First-principles data

[rev-vdW-DF2] CO2 adsorbed on Rh(211) precovered with 7.5 O per nm², 1.07 nm² cell (remark: this method missed its lab check on clean surfaces; it binds differently on the clean surface): E_ads − E_ads(clean surface), positive if weaker = 0.40 eV
[DFT-LDA] two-layer CdBr2 in parallel orientation (bottom layer AbC, top layer BcA), sites lettered from the bottom, anions in capitals (remark: not checked against measurements): E_VBM − E_vac (top side) = -7.205 eV, conduction band minimum relative to the top vacuum level = -4.217 eV
[DD-PBE0 on HSE06 geometries] monoclinic HfO2 (P21/c), Lu on Hf's site next to S on O's site, charge 0, spin 1/2, on the O site with 3 Hf at a mean 2.08 Å, about C1 symmetry, nucleus: Hf with 6 O at 2.07 to 2.19 Å and 1 S at 2.46 Å, 2.46 Å from the atom with the most spin (remark: this charge is never the stable one; the isotropic part lacks core polarization): isotropic hyperfine coupling constant of ¹⁷⁷Hf = -13.4 MHz, axial part (A∥ − A_iso)/2 of the ¹⁷⁷Hf hyperfine tensor = -0.70 MHz
[GGA-PBEsol] hydroxylated (101) face of α-cristobalite SiO2 with 4.9 OH nm⁻² present as single silanols, band of the Hf-N stretch of N bonded to two C and Hf (mixed with the rock of CH3 bonded to N; symmetric N-C stretch of CH3 bonded to N; one mode per cell) at the reacting site after the step O-H* + HfCp(NMe2)3 → O-Hf(NMe2)3* + CpH, 1.6 nm² cell (remark: such values missed their lab check in r2SCAN+rVV10; the product may have lower forms): wave number (harmonic) = 526 cm-1
[r²SCAN+rVV10] O vacancy near the a-Al2O3/monolayer-MoS2 interface, 6.2 Å into the amorphous Al2O3 from interface 1, total charge 0, reaction: the O vacancy + H2 → 2 H on its cations (remark: one path at one site in one model; may include a change elsewhere in the stack; the H2 is bound to the site; not checked against measurements): initial-state energy on the reaction path, measured from the bare neutral site and isolated H2 = 0.69 eV, final-state energy relative to the isolated neutral site and gas-phase H2 = -2.12 eV
[r²SCAN on HSE06 geometries] wurtzite AlN (P63mc), Sc on Al's site next to interstitial N, charge +1, spin 1, about Cs symmetry, nucleus: N with 1 N at 1.26 Å, 1 Al at 1.83 Å and 1 Sc at 2.14 Å, part of the defect and with the most spin: quadrupolar coupling constant CQ for nitrogen-14 = -0.98 MHz, integrated spin magnetization in the atom's Voronoi volume = 0.896 electrons
[HSE06 on r²SCAN geometries] amorphous indium gallium zinc oxide with an atomic ratio of In:Ga:Zn = 2:1:2, O vacancy holding one H (charge 0; as H on metal; the missing O was bonded to 2 Ga and 1 Zn; nearest metals Ga at 1.7 Å, Zn at 1.9 Å, Ga at 2.3 Å, Zn at 3.0 Å and In at 3.4 Å) (remark: not checked against measurements; a learned potential made the glass; it may ionize in a larger cell; this form is never the stable one in HSE06): standard deviation σ of the entire In, Ga and H hyperfine pattern in ESR = 127.6 mT, RMS field spread σB of the whole In, Ga and H EPR hyperfine pattern about its center of gravity (largest single-nucleus contribution excluded) = 30.0 mT, normalized participation ratio of the spin density (~160-atom cell) = 0.027
[rev-vdW-DF2] a parallel bilayer of GaS in AbbA BccB stacking, under a vertical pressure of 2 GPa, sites lettered from the bottom, anions in capitals (remark: not checked against measurements): interlayer spacing d (between the facing atomic planes) = 2.853 Å, electrostatic potential difference (vacuum above minus vacuum below) = -28.8 mV, rigid-layer shear (C) mode frequency = 23.4 cm-1, rigid-layer LBM frequency = 43.6 cm-1, atom-averaged electrostatic potential of the upper layer minus that of the lower layer = -28.8 mV
[HSE] amorphous Al2O3 on amorphous InGaZn4O7, O atom (bonded to 1 Al at 1.79 Å, 2 Zn at 1.93 to 1.97 Å and 1 Mg at 2.17 Å; bonded to the added Mg; 0.5 Å into the amorphous InGaZn4O7 from the interface) at Mg on Zn's site with added H (charge +1; 2.2 Å into the amorphous InGaZn4O7 from the interface) in a stack (remark: one small model of the interface): net charge on O from ground-state IAO population analysis = -1.19 e
[rev-vdW-DF2] adsorbed Rh(CH2CHCH2) on RhAl(110) (mixed Al/Rh termination, Al precoverage 11.9 nm⁻²), 1.01 nm² cell: smallest bond length between Rh of the adsorbate and Al of the surface = 2.61 Å, shortest adsorbate-surface Rh-Rh bond length = 3.13 Å, smallest bond length between C of the adsorbate and Al of the surface = 2.08 Å, Rh–C bond distance in the adsorbate = 2.32 Å, longest carbon-hydrogen bond length in the adsorbate = 1.10 Å, max. C-C bond length (adsorbate) = 1.43 Å
[ωB97M-V/C-PCM//B3LYP-D4] combined attack of H3PO4(aq) and H3O⁺(aq) that cleaves the Si–N bond in silicon nitride modeled as the cluster Si(OH)F2-NHSiH3, 3 further explicit waters, etchant at 1 mol/L, its parts already together, associative path (remark: this method missed its lab check; no saddle was found, so a constrained structure stands in for it): Gibbs free energy of TS3 (Si-N bond cleavage) relative to the separated reactants at 25 °C = 41.6 kJ mol⁻¹
[ωB97X-D3(BJ)] gas-phase ligand exchange Rh(EtCp)(CO)2 + AlH3 → RhH(CO)2 + AlH2(EtCp): length of the newly formed Rh–H bond in the first product = 1.52 Å, Mayer bond order of the new Rh-H bond in the first product = 0.92, Hirshfeld partial charge on the Rh atom of the first product = 0.08 e, interatomic distance R(Al-C) of the newly created bond in the second product = 2.22 Å, Mayer bond order (MBO) of the newly formed Al–C bond in the second product = 1.87, Hirshfeld partial charge q(Al) in the second product = 0.39 e